Simulation summary

formula, space group, system, functional, remark, result
reaction [Cr(H2O)6]³⁺ + C6H4N3⁻ ⇌ [Cr(C6H5N3)(OH)(H2O)4]²⁺ + H2O in aqueous solution, -, "ligand, in any protonation state: benzotriazole", LC-ωPBE-D3(BJ)/SMD//B3LYP-D4 with no outer waters, the same calculation in ωB97M-V/SMD missed its lab check; the method's mean absolute error on like measurements is 8.8 log units, log10 of the binding constant at 25 °C 19.7
monoclinic ZrO2, P21/c, "Si–H defect pair (Si_Zr–H_i), q = +1, point group C1", r2SCAN, -, bond length H-O (at the defect) 0.986 Å; distance H···O (to the nearest acceptor that the defect's H faces) 1.715 Å; mean distance from Si to 4 O neighbours (for the defect's Si) 1.651 Å; net spin moment 0 μB
WO2Cl adsorbed on W(110), -, -, r²SCAN+rVV10//rev-vdW-DF2, the same calculation in rev-vdW-DF2 missed its lab check on binding energies, harmonic free energy of adsorption at 10 Pa (200 °C) -4.31 eV; harmonic free energy of adsorption at 10 Pa (300 °C) -4.01 eV; harmonic free energy of adsorption at 10 Pa (400 °C) -3.72 eV
the reaction MoO(NH2)(OH)* → MoO(NH2)* + OH* on Mo/N-terminated β-Mo2N(001), -, -, rev-vdW-DF2, this method puts whole depositions too far uphill, reaction energy (each species adsorbed separately) 0.05 eV